{"formula": "Cd2SSe", "sg": "P-4m2", "xc": "PBEsol", "calculated energy band gap [eV]": 0.68}